First-principles data

- Mo(CO)<sub>2</sub>(ads) → Mo(CO)(ads) + CO(ads) on N-covered Mo(321), initial N coverage 10.8 atoms nm⁻², A = 1.11 nm²: harmonic transition-state theory on r²SCAN+rVV10//rev-vdW-DF2 (remark: the same calculation in rev-vdW-DF2 missed its lab check on clean surfaces' barriers; the surface itself rearranges; the layer rearranges into a higher form than its reference, and a lower one may exist; the layer has a lower arrangement that the search missed; the search may have missed a lower arrangement of the layer; only an estimate, as no saddle converged) log10 of the forward rate coefficient in s⁻¹ at 200 °C 3.9, log10 of the forward rate coefficient in s⁻¹ at 300 °C 5.4, log10 of the forward rate coefficient in s⁻¹ at 400 °C 6.4
- reaction Ru(dmpd)2* → Ru(CH3C(CH)CHC(CH2)CH3)(dmpd)* + H* on Ru(0001) precovered with 7.5 NH per nm², 1.59 nm² cell, dmpd: 2,4-dimethylpentadienyl: harmonic transition-state theory on rev-vdW-DF2 (remark: this method missed its lab check on clean surfaces' barriers; the barrier may be too high, as the path starts above the reactants' lowest state; may be too fast, as any rise to the separated fragments isn't counted) log10 of the forward rate coefficient in s⁻¹ at 200 °C 8.8, log10 of the forward rate coefficient in s⁻¹ at 300 °C 9.5, log10 of the forward rate coefficient in s⁻¹ at 400 °C 10.0, log10 of the reactive sticking coefficient at 300 °C, neglecting site blocking by the layer -5.8